* an extra Sr atom in amorphous SiO2, charge +2, mean over cells: DD-PBE0 on r2SCAN geometries (remark: not checked against measurements; a learned potential made the glass) barrier for 10 Å migration out of its deepest site 1.09 eV
* interstitial Mo in amorphous SiBCN containing 8% H, q = +1 e, averaged over the simulation cells: PBEsol on r2SCAN geometries (remark: not checked against measurements; the glass is a bond-switching model; an electronic state is unsure; the guest binds to a flaw of the glass in some cells; may be too low, as a lower state was found; a lower path may be missing) barrier for 10 Å migration out of its deepest site 3.94 eV
* an extra La atom in amorphous Al2SiO5, charge +3, mean over cells: DFT-r2SCAN (remark: not checked against measurements; a learned potential made the glass; a lower path may be missing) barrier for 10 Å migration out of its deepest site 4.23 eV
* additional copper atom in the amorphous La2Hf2O7 matrix, q = 0 e, averaged over the simulation cells: DD-PBE0 on r2SCAN geometries (remark: not checked against measurements; a learned potential made the glass; charge or spin leaves the guest in some cells) barrier for 10 Å migration out of its deepest site 1.55 eV
* additional cobalt atom in the amorphous CaMgSi2O6 matrix, q = +2 e, averaged over the simulation cells: DFT-r2SCAN (remark: not checked against measurements; a learned potential made the glass) barrier for 10 Å migration out of its deepest site 2.23 eV
* additional aluminum atom in the amorphous Zn2SiO4 matrix, q = +1 e, averaged over the simulation cells: HSE06 on r2SCAN geometries (remark: not checked against measurements; a learned potential made the glass; charge or spin leaves the guest in some cells) barrier for 10 Å migration out of its deepest site 3.89 eV
* an extra Ge atom in hydrogenated amorphous silicon nitride (SiN:H) with 20% H, charge 0, mean over cells: HSE06 on r2SCAN geometries (remark: not checked against measurements; the glass is a bond-switching model; a lower path may be missing; the guest binds to a flaw of the glass in some cells) barrier for 10 Å migration out of its deepest site 2.94 eV
* interstitial Li atom in normal-density a-SiO2 generated by bond switching, q = +1 e, averaged over the simulation cells: PBEsol on r2SCAN geometries (remark: not checked against measurements; the glass is a bond-switching model) barrier for 10 Å migration out of its deepest site 0.60 eV
* extra Cu atom in amorphous hydrogenated SiC (SiC:H) containing 42% H, q = +1 e, averaged over the simulation cells: DD-PBE0 on r2SCAN geometries (remark: not checked against measurements; the glass is a bond-switching model) barrier for 10 Å migration out of its deepest site 1.44 eV
* an extra Co atom in hydrogenated amorphous silicon carbonitride (SiCN:H) with 39% H, charge 0, mean over cells: DFT-r2SCAN (remark: not checked against measurements; the glass is a bond-switching model) barrier for 10 Å migration out of its deepest site 1.88 eV
* an extra Zn atom in amorphous InGaZnO4, charge +2, mean over cells: PBEsol on r2SCAN geometries (remark: not checked against measurements; a learned potential made the glass; a lower path may be missing) barrier for 10 Å migration out of its deepest site 1.81 eV
* Tl dissolved interstitially in amorphous silicon nitride SiN:H with 20% H, q = +1 e, averaged over the simulation cells: HSE06 on r2SCAN geometries (remark: not checked against measurements; the glass is a bond-switching model; the guest binds to a flaw of the glass in some cells) barrier for 10 Å migration out of its deepest site 2.63 eV
* Mg dissolved interstitially in amorphous silicon nitride SiN:H with 20% H, q = 0 e, averaged over the simulation cells: DD-PBE0 on r2SCAN geometries (remark: not checked against measurements; the glass is a bond-switching model; the guest binds to a flaw of the glass in some cells; a lower path may be missing) barrier for 10 Å migration out of its deepest site 3.04 eV
* interstitial In impurity in hydrogenated silicon carbonitride dielectric (amorphous SiCN:H, [H] = 39 at.%), q = +1 e, averaged over the simulation cells: r2SCAN+rVV10 on r2SCAN geometries (remark: not checked against measurements; the glass is a bond-switching model) barrier for 10 Å migration out of its deepest site 1.05 eV
* additional potassium atom in the amorphous TiSi2O6 matrix, q = +1 e, averaged over the simulation cells: PBEsol on r2SCAN geometries (remark: not checked against measurements; a learned potential made the glass) barrier for 10 Å migration out of its deepest site 1.21 eV
* additional potassium atom in the amorphous Si4O5N2 matrix, q = +1 e, averaged over the simulation cells: DD-PBE0 on r2SCAN geometries (remark: not checked against measurements; a learned potential made the glass) barrier for 10 Å migration out of its deepest site 1.90 eV